First-principles data

InGaZnO4 in the amorphous state, Zn atom (bonded to 5 O; to 4 O without the defect; 3.71 Å from the defect) at an O vacancy holding one H (charge -1; as H on metal; the missing O was bonded to 1 In and 2 Ga; nearest metals Ga at 1.5 Å, Zn at 1.6 Å, Zn at 2.3 Å, Ga at 2.5 Å and Ga at 3.0 Å) by LAK on r²SCAN geometries (remark: such values missed their lab check; a learned potential made the glass; metals trap two of the electrons, and in HSE06 such forms are almost never as stable as charge +1) -> C_Q(⁶⁷Zn) 21.3 MHz